First-principles data

tetragonal CaPd4P3 [P4/mmm], (101) facet / r2SCAN / work function φ 3.18 eV
monoclinic Pd5B [P21/c], (11-2) facet / RPBE / work function φ 4.60 eV
CeIr2B [P6222], (11-22) surface / r2SCAN / work function φ 3.46 eV
orthorhombic Sc3CoGe2 [Pnma], (101) facet / r2SCAN / work function φ 3.18 eV